Calculated properties

low-density amorphous InGaZnO4 (5.53 g/cm³), O atom (bonded to 1 Ga and 3 Zn at 1.83 to 2.23 Å), defect-free, quenched sample 5 by DFT-r2SCAN (remark: such values missed their lab check; a learned potential made the glass) => oxygen-17 quadrupolar coupling C_Q -2.38 MHz, asymmetry parameter η of the electric field gradient tensor 0.58